Calculations on the (100) surface of CoAlGe in P4/nmm (5.8 Å film) with PBEsol+DMFT yield a largest lasting moment of a d shell in the paramagnet of 0.228 μB, a largest instantaneous moment of a d shell of 1.369 μB and a mass enhancement of the quasiparticles of 1.317.
Calculations on a (1 0 0) slab of NiCoMo$_{2}$ in I4/mmm (3.7 Å film) with PBEsol+DMFT yield a largest lasting moment of a d shell in the paramagnet of 0.242 μB, a largest instantaneous moment of a d shell of 1.833 μB and a mass enhancement of the quasiparticles of 1.351.
With PBEsol+DMFT, we obtain for Sr2CuS3 in Immm a largest lasting moment of a d shell in the paramagnet of 0.014 μB, a largest instantaneous moment of a d shell of 0.377 μB and a mass enhancement of the quasiparticles of 1.002.
With PBEsol+DMFT, we obtain for FeSeO$_{4}$ in Pmn2$_{1}$ (remark: not the ground state) a largest lasting moment of a d shell in the paramagnet of 3.861 μB and a largest instantaneous moment of a d shell of 3.881 μB.